First-principles data

ZrSiO4 (I41/amd), Re on Si's site; HSE06; photoluminescence linewidth at room temperature for recombination of a valence-band hole with the defect in charge state 0: 0.76 eV
ordered ZnSe$_{0.25}$S$_{0.75}$ (P-43m), tungsten-for-zinc substitution, ordered alloy; HSE06; luminescence band width at room temperature for capture of an electron by the defect with charge +2: 0.38 eV
GaAl3P4 (P-43m), Cu on Al's site, an ordered alloy; HSE06 (remark: this method missed its lab check on levels); luminescence band width at room temperature for capture of an electron by the defect with charge -1: 0.25 eV
Al7BN8 (Cm), Nb on Al's site, an ordered alloy, on the 4b site with 4 N neighbours at a mean 1.90 Å; DD-RSH-CAM; photoluminescence linewidth at room temperature for recombination of a valence-band hole with the defect in charge state +1: 0.78 eV
ordered Hf$_{0.5}$Zr$_{0.5}$O$_{2}$ (Cmmm), silver-for-zirconium substitution; DD-RSH-CAM; luminescence band width at room temperature for capture of an electron by the defect with charge -2: 0.71 eV
rutile TiO2 (P42/mnm), Rh on Ti's site; HSE06; luminescence band width at room temperature for capture of an electron by the defect with charge 0: 0.60 eV
zinc-blende GaSb (F-43m), Pd on Ga's site; DD-RSH-CAM (remark: an unsure finite-size correction; may be too deep); photoluminescence linewidth at room temperature for recombination of a valence-band hole with the defect in charge state -2: 0.16 eV
ordered AlSb$_{0.5}$As$_{0.5}$ (P-4m2), cobalt interstitial, ordered alloy; DD-RSH-CAM (remark: a lower state may be missing; a charge may not be stable; this method missed its lab check on levels); luminescence band width at room temperature for capture of an electron by the defect with charge +2: 0.23 eV